DFT results

| Compound | Symmetry | Case | Method | Remark | Result | lab value |
|---|---|---|---|---|---|---|
| CsRbSe | P4/nmm | 3/3 SL | PBEsol | - | E_f -1.07 eV/atom | - |
| HfSnCl8 | P2 | 1 + 1 superlattice | r2SCAN | doubtful | directionally averaged hole effective mass (harmonic mean) 2.368 mₑ | - |
| ZrS2 | - | nanosheet | LDA+SOC | - | E_vac − E_VBM 6.50 eV | - |
| NaAgSe | P4/nmm | 1/1 SL | r2SCAN | - | atomic volume 23.3 Å³/atom | - |
| AgNi2In | P4/mmm | - | PBE | - | atomic volume 14.8 Å³/atom | - |
| CoBr2 | - | nanosheet, bilayer, 0° twist, Br over deeper-lying Br | rev-vdW-DF2 | - | electron affinity (EA) 5.99 eV | - |
| WC-type NbN | - | - | r2SCAN | - | computed energy band gap 0.00 eV | NbN (δ, cubic, Fm-3m): band gap = 0 eV (a metal, no gap) |
| Ag2In5Sn | P4mm | - | revTPSS | - | DOS near E_F (about ±0.4 eV) 0.395 states/eV per atom | - |
| Hf5Nb | Cm | - | PET-OMAD-S (machine-learned potential) | - | E_f 0.07 eV/atom | - |
| BaAgBi | P63/mmc | - | r2SCAN | - | bulk elastic modulus 38 GPa | - |
| cristobalite-like GeSe2 | I-42d | - | revPBE | - | directionally averaged hole effective mass (harmonic mean) 0.430 mₑ | - |
| Ce2TeI2 | - | nanosheet, parallel bilayer, I-on-Te stacking | LDA (VWN) | - | DOS near E_F (about ±0.2 eV) 3.394 states/eV per atom; spin polarization near the Fermi level 83.06 %; highest spin magnetic moment among all atomic sites 1.009 μB | - |
| BeSiCS | - | nanosheet, parallel bilayer, S-on-Be stacking | PBEsol+D3(BJ) | doubtful: the gap is so narrow that the bands may be crossed or inverted | computed energy band gap 0.14 eV | - |
| Hg2TeSe | P3m1 | 3/3 SL | Stillinger-Weber (force field) | - | atomic volume 30.8 Å³/atom | - |
| PbCl2 | - | nanosheet | PBEsol | - | E_vac − E_VBM 7.37 eV | - |
| WSeS | P-6m2 | 2 + 2 superlattice | PBE+D3(BJ) | - | atomic volume 18.6 Å³/atom | - |
| CdBr2 | - | nanosheet, parallel bilayer, Br-on-Cd stacking | r²SCAN+D3(BJ) | - | E_vac − E_VBM 7.58 eV | - |
| SnC | P63mc | - | PBEsol | - | directionally averaged hole effective mass (harmonic mean) 0.181 mₑ | - |
| PdNiTe4 | P2/m | - | LDA | doubtful: it includes the strain energy of another functional's geometry | E_f -0.32 eV/atom | - |
| InGaSeTe | - | nanosheet, bilayer, 180° twist, Se on top of In | PBE+D3(BJ) | doubtful | E_vac − E_VBM 4.78 eV | - |
| KLaRu2O6 | P4/mmm | - | PBE | - | DOS near E_F (about ±0.4 eV) 0.631 states/eV per atom; spin polarization near the Fermi level 3.93 % | - |
| Hg2MgZnS4 | P3m1 | 2 + 2 superlattice | PET-OMat-S (machine-learned potential) | - | E_f -0.59 eV/atom | - |
| TaNbSb4 | P2/c | 2/2 SL | WC | - | DOS near E_F (about ±0.4 eV) 0.221 states/eV per atom | - |
| WMoSe2S2 | P-6m2 | 2/2 SL | WC | doubtful | directionally averaged hole effective mass (harmonic mean) 0.836 mₑ | - |